Simulation summary

- tetragonal Mn1 Sn1 Te4 Tl2 [I-42m], -1% equibiaxial strain in (001): MACE-MPA-0 (machine-learned potential) elastic strain energy 0.766 meV/atom, average in-plane stress (tensile positive) -0.361 GPa